Simulation summary

* bare anatase TiO₂(101) slab, etch step F2(g) → F (on 1 O) + F (on 1 Ti) (F2 breaking its F-F bond), 1.16 nm² supercell: HSE06-D3(BJ)//r²SCAN+rVV10 calculated gap of the thin slab with its surface states (before the step) 4.04 eV, highest occupied level of the slab (before the step, relative to vacuum) -8.58 eV, lowest unoccupied level of the slab (before the step, relative to vacuum) -4.54 eV, calculated gap of the thin slab with its surface states (at the transition state) 3.10 eV, calculated gap of the thin slab with its surface states (with the products adsorbed) 4.03 eV
* amorphous indium gallium zinc oxide with an atomic ratio of In:Ga:Zn = 3:2:1, O atom (neighbours Ga at 1.91 Å (which has 5 O), Zn at 1.97 Å (4 O), Ga at 1.98 Å (4 O), In at 2.23 Å (6 O); 2.34 Å from the defect) at an O vacancy (charge 0; the missing O was bonded to 1 In, 2 Ga and 1 Zn; nearest metals In at 1.6 Å, Ga at 1.6 Å, Ga at 2.7 Å, Zn at 3.1 Å and Ga at 3.2 Å): HSE06 on r²SCAN geometries (remark: such values missed their lab check; a learned potential made the glass; the structure isn't a minimum in HSE06; the sign means little, as η is near 1) quadrupole coupling C_Q of ¹⁷O -2.24 MHz, field-gradient asymmetry η 0.83
* adsorbate-free amorphous HfO₂, ligand transfer O* + CF4 → O-CF3* + F*, which hands F to a top Hf atom (originally bonded to 5 O), surface unit cell of 1.19 nm²: HSE06-D3(BJ)//r²SCAN+rVV10 (remark: not checked against measurements; a lower path may exist; one patch of a glass that a learned potential made) activation barrier (from the adsorbed state) 1.92 eV, transition-state energy (relative to the separated reactants) 1.58 eV, reverse barrier 3.60 eV, overall barrier (largest rise from any state to a later one) 1.92 eV
* 4H-SiC (space group P63mc), Be on Si's site next to interstitial F, in its lowest form at each charge: DD-r²SCAN (remark: the pair may not be bound; its two charges lie on unlike sites or axes; not checked against measurements) transition level above valence band (-1/-3) 2.89 eV, pressure coefficient of the transition level's height above the valence band (-1/-3) 4 meV/GPa, pressure coefficient of the transition level's depth below the conduction band (-1/-3) -1 meV/GPa
* near-interface C_Al in an a-Al₂O₃/a-InGa₃Zn₂O₈ stack, 0.6 Å from interface 1 in a-InGa₃Zn₂O₈, coordinated by 5 O: HISS (remark: one site in one model; shallow levels aren't counted) stable charge across the gap of amorphous InGa3Zn2O8 1 e
* slab of GaN(0001) passivated with OH on ¾ of its uppermost Ga atoms and H₂O on the remaining ¼, etch step *Ga + *OH + HCl(g) + H2O(g) → *Ga-Cl + H2O(g) + H2O(g) (HCl turning OH into H2O, with H2O as the proton's relay), surface unit cell of 1.05 nm²: transition-state theory on r²SCAN+rVV10 (remark: not checked against measurements; a barrierless path may exist; the polar slab has an unscreened field; the products lie above the transition state; the saddle may be that of another motion; the surface is metastable, as it has a lower form) log10 of the rate constant of crossing the barrier in s⁻¹ (from an intermediate, 25 °C) 2.2, log10 of the rate constant of crossing the barrier in s⁻¹ (from an intermediate, 250 °C) 6.9, log10 of the rate constant of crossing the barrier in s⁻¹ (from an intermediate, 600 °C) 9.5
* amorphous indium gallium zinc oxide with an atomic ratio of In:Ga:Zn = 1:1:2, Zn atom (bonded to 4 O; 3.95 Å from the defect) at an O vacancy holding one H (charge +1; as H on metal; the missing O was bonded to 1 In, 1 Ga and 2 Zn; nearest metals Ga at 1.8 Å, Zn at 2.2 Å, In at 2.5 Å, Zn at 2.9 Å and Ga at 3.2 Å): HSE06 on r²SCAN geometries (remark: such values missed their lab check; a learned potential made the glass) quadrupole coupling C_Q of ⁶⁷Zn 27.7 MHz
* In-Ga-O in the amorphous phase (In:Ga at. ratio 1:1), Ga atom (neighbours O at 1.92, 1.94 and 2.05 Å; H at 1.70 Å; nearest metal Ga at 2.54 Å; 1.7 Å from the defect) at an O vacancy holding one H (charge -1; as H on metal; the missing O was bonded to 2 In and 2 Ga; nearest metals Ga at 1.9 Å, In at 2.1 Å, In at 2.2 Å, Ga at 2.3 Å and Ga at 3.6 Å): r²SCAN (remark: such values missed their lab check; a learned potential made the glass; metals trap two of the electrons, and in HSE06 such forms are almost never as stable as charge +1) quadrupole coupling C_Q of ⁷¹Ga 18.3 MHz, field-gradient asymmetry η 0.77
* atomic Al adsorbed on Al/Rh-terminated RhAl(110) precovered with 5.9 Al(CH3) per nm², 1.01 nm² cell: optB88-vdW//rev-vdW-DF2 (remark: the same calculation in rev-vdW-DF2 missed its lab check on clean surfaces) formation energy (against Al(s)) 0.41 eV, change in adsorption energy from the clean surface (positive if weaker) 1.06 eV
* GaSb-I, Sc on the Ga site (Sc_Ga), μi = μi(pure element) for every species: r²SCAN+rVV10 with HSE06 band edges (remark: an unsure finite-size correction; not checked against measurements) formation energy with Fermi level in mid gap -0.14 eV, most stable charge with Fermi level in mid gap 0.00 e
* (111)-oriented germanium in which every top surface atom carries one H atom, etch step (*Ge)SiH2Cl + HCl(g) → *GeH + SiH2Cl2(g) (HCl breaking the last Si-Ge back bond), 1.25 nm² supercell: transition-state theory on HSE06-D3(BJ)//r²SCAN+rVV10 with a ωB97M-V cluster correction (remark: r2SCAN+rVV10 missed its lab check on barriers) log10 of the rate of crossing the barrier in s⁻¹ (from the gas at 1 Torr, per free site, 25 °C) -21.8, log10 of the rate of crossing the barrier in s⁻¹ (from the gas at 1 Torr, per free site, 250 °C) -11.4, log10 of the rate of crossing the barrier in s⁻¹ (from the gas at 1 Torr, per free site, 600 °C) -5.7, log10 of the rate constant of crossing the barrier in s⁻¹ (from the adsorbed state, 25 °C) -15.8, log10 of the rate constant of crossing the barrier in s⁻¹ (from the adsorbed state, 250 °C) -4.2
* α-Al2O3 (space group R-3c), Ge on Al's site next to Zr on Al's site, charge -1, spin 1/2, about C3 symmetry, nucleus: Ge with 3 O at 2.00 to 2.01 Å, part of the defect and with the most spin: DD-PBE0 on HSE06 geometries (remark: the isotropic part lacks core polarization) isotropic ⁷³Ge hyperfine coupling a -204 MHz, axial ⁷³Ge hyperfine coupling b (A∥ = a + 2b) -27.5 MHz
* α-cristobalite SiO₂(101) with a single-silanol surface concentration of 4.9 × 10¹⁴ cm⁻², reaction Si-O-H* + ZrCl4 → Si-O-ZrCl3* + HCl (next cycle's ligand exchange; following O-H* + SiCl4 → O-SiCl3* + HCl and then O-SiCl3* + H2O → O-SiCl2(OH)* + HCl and then O-SiCl2(OH)* + H2O → O-SiCl(OH)2* + HCl and then O-SiCl(OH)2* + H2O → O-Si(OH)3* + HCl; the grafted Si is bonded to one O of the surface), 1.63 nm² surface cell: HSE06-D3(BJ)//r²SCAN+rVV10 lowest unoccupied level of the slab (after the step, with any gaseous product gone, relative to vacuum) -2.86 eV
* AbC AbC-stacked HfSSe/HfSe₂ heterobilayer with HfSSe on top, ordered Se-Hf-S from the bottom, stacking sequence read from the bottom up, capital letters denote anions, lattice-matched by strain: optB86b-vdW (remark: not checked against measurements; sensitive to the choice of valence shells) interlayer spacing between the facing atomic planes 3.025 Å
* the reaction cyclo[CCCHCH(O)CH]* → CHCCCHCHO* on Rh(100): RPBE//rev-vdW-DF2 activation barrier from the adsorbed reactant 1.03 eV
* InGaZnO₄ (space group P2/m), defect pair of Li on the Zn site and Sn on the Ga site (Li_Zn–Sn_Ga), Ga and Zn ordered in rows, charge +1, spin 1/2, about C1 symmetry, nucleus: In with 6 O at 2.15 to 2.24 Å, 4.61 Å from the atom with the most spin: DD-PBE0 on HSE06 geometries (remark: the isotropic part lacks core polarization) isotropic ¹¹⁵In hyperfine coupling a -17.7 MHz, axial ¹¹⁵In hyperfine coupling b (A∥ = a + 2b) 0.50 MHz